CaZrIrAl (#216)
functional: DFT (r2SCAN)
Poisson's ratio ν_H in the Hill approximation: 0.327
longitudinal sound speed in the polycrystalline material: 4.913 km/s
polycrystalline shear wave velocity: 2.490 km/s
elastic Debye temperature θ_D: 316.2 K

PtFe5 (#12), ferromagnetic order
functional: DFT (LDA)
electronic DOS in a window of about ±0.2 eV centered on the Fermi energy: 0.954 states/eV per atom
DOS spin polarization near E_F: -21.52 %
largest local magnetic moment (spin contribution): 2.625 Bohr magnetons